Calculated properties

r2SCAN run on Ca2PbZrO6 in R-3 finished: shear modulus = 55 GPa, elastic modulus = 145 GPa
r2SCAN run on B2 NiGa finished: shear modulus = 51 GPa, elastic modulus = 140 GPa
r²SCAN+D4 run on La6(NH2)2As5 in P2_1/c finished: shear modulus = 26 GPa, elastic modulus = 63 GPa
r2SCAN run on Y5Ru3 in P4/ncc finished: shear modulus = 32 GPa, elastic modulus = 84 GPa
r²SCAN+rVV10 run on PbInTe2 in R-3m finished: shear modulus = 17 GPa, elastic modulus = 46 GPa
r2SCAN run on Al16P8I13Br11 in P1 finished: shear modulus = 14 GPa, elastic modulus = 34 GPa
r2SCAN run on K4Hf3Ti9N16 in P4mm finished: shear modulus = 84 GPa, elastic modulus = 218 GPa
r2SCAN run on K2SnCl3F in Cc finished: shear modulus = 8 GPa, elastic modulus = 20 GPa